{"formula": "rutile TiO2", "sg": "P42/mnm", "xc": "LDA", "lattice constant a [Å]": 4.555, "lattice constant c [Å]": 2.923, "density [g/cm³]": 4.375, "mean distance to the nearest neighbour [Å]": 1.932, "experimental value": "a = 4.593, c = 2.961 Å (rutile), density 4.23 g/cm³ (rutile, natural mineral)"}
{"formula": "Ni3Pt2Co", "sg": "Cm, no. 8", "case": "+0.8% isotropic strain within the (100) plane", "xc": "MACE-MPA-0 (machine-learned potential)", "volume [Å³ per atom]": 12.9}
{"formula": "WHfO5", "sg": "Pmn2_1, no. 31", "case": "[100] axis strained uniaxially by -2.4%", "xc": "HSE06@PBE", "theoretical band gap [eV]": 2.64}
{"formula": "Pt2Ir2Mo3W", "sg": "Pmm2, no. 25", "xc": "PBEsol", "lattice constant a [Å]": 4.433, "lattice constant b [Å]": 5.471, "lattice constant c [Å]": 4.860, "density [g/cm³]": 17.56, "mean distance to the nearest neighbour [Å]": 2.721}
{"formula": "WAg", "sg": "Cmmm", "xc": "PBE", "remark": "doubtful", "density of states within about 0.2 eV of the Fermi level [states/eV per atom]": 0.632, "mean Fermi velocity [10⁵ m/s]": 5.791}
{"formula": "In2ZnTe4", "sg": "I-4, no. 82", "case": "under an applied pressure of 1.5 GPa", "xc": "HSE06@PBE", "theoretical smallest direct gap [eV]": 1.629, "experimental value": "In2ZnTe4 (I-4) at ambient pressure: smallest direct gap 1.87 eV (reflectivity)"}
{"formula": "Na2GeO3", "sg": "Cmc2_1, no. 36", "case": "+2.25% isotropic strain within the (001) plane", "xc": "PBEsol", "hole mass (harmonic mean over directions) [m_e]": 3.276, "energy relative to the unstrained cell [meV/atom]": 4.873, "mean in-plane stress, positive in tension [GPa]": 2.441}
{"formula": "SnNiTi2", "sg": "Ama2, no. 40", "xc": "PET-OMat-S (machine-learned potential)", "remark": "without LO-TO splitting", "highest zone-center phonon frequency [cm⁻¹]": 290}
{"formula": "C", "case": "two-dimensional crystal, uniaxial strain of +2% in the sheet plane, transverse to the shortest primitive vector, no Poisson relaxation", "xc": "r2SCAN", "work function [eV]": 4.35}
{"formula": "Ga2Fe3Cr3", "sg": "Amm2, no. 38", "xc": "SevenNet-l3i5 (machine-learned potential)", "remark": "doubtful: it relaxed to a cell whose proportions differ from the given one's by over 8%", "bulk modulus [GPa]": 170}
{"formula": "TiSi", "sg": "Cmmm", "case": "started as Cmmm", "xc": "LDA", "volume [Å³ per atom]": 13.8}
{"formula": "Sn2CTe6", "sg": "C222, no. 21", "case": "under an applied pressure of 1 GPa", "xc": "PBE", "lattice constant a [Å]": 6.878, "lattice constant b [Å]": 14.30, "lattice constant c [Å]": 7.767, "density [g/cm³]": 4.412, "mean distance to the nearest neighbour [Å]": 2.479, "shortest distance from Te to its first shell of neighbours [Å]": 2.209}